DFT results

crystal; case; theory; result
Ge-O hydrolysis TS in water, Ge(OH)3-OGe(OH)3 cluster model of GeO2; "no further explicit waters, etchant at 1 mol/L, direct path with no adduct; at this point: Ge-O forms, Ge-O breaks and H transfer"; ωB97M-V/SMD//B3LYP-D4; "bond order (Wiberg) of the Ge–O linkage to the departing fragment 0.25; IAO net charge q(Ge) of the central atom 1.76 e; net atomic charge of the leaving O from IAO population analysis -0.96 e; forming-bond Ge–O Wiberg index 0.51"
the first transition state in the aqueous cleavage of the Ge-O bond of Ge(GeH3)3-OGeH3 (a cluster model of germanium's native oxide) by H3PO4; "3 further explicit waters, etchant at 1 mol/L, associative path; at this point: Ge-O forms"; ωB97M-V/SMD//B3LYP-D4; "bond order (Wiberg) of the Ge–O linkage to the departing fragment 0.54; IAO net charge q(Ge) of the central atom 0.39 e; net atomic charge of the leaving O from IAO population analysis -0.75 e"